{"compound": "MoSi2N4", "space_group": "R3m", "method": "HSE06", "computed band-gap energy [eV]": 2.54, "experimental value": "MoSi2N4 (P-6m2): band gap 1.94 eV (film, 2D layer grown by CVD)"}
{"compound": "Cu12Cd6Sn5MoTe17Se6Br", "space_group": "P1", "method": "HSE06", "computed band-gap energy [eV]": 0.57}
{"compound": "Sr2BeSb2", "space_group": "Ibam", "method": "HSE06", "computed band-gap energy [eV]": 0.84}
{"compound": "Cu4Mo5O17", "space_group": "P-1", "method": "HSE06", "computed band-gap energy [eV]": 1.99}
{"compound": "Ru2Se3S", "space_group": "P21", "method": "HSE06", "computed band-gap energy [eV]": 1.28}
{"compound": "CaZr(AsO4)(PO4)", "space_group": "I-4m2", "method": "r2SCAN", "computed band-gap energy [eV]": 4.38}
{"compound": "TaVO5", "space_group": "Pnma", "method": "r²SCANh", "computed band-gap energy [eV]": 3.40}
{"compound": "Ag3(SO4)4", "space_group": "P-1", "method": "HSE06", "computed band-gap energy [eV]": 1.63}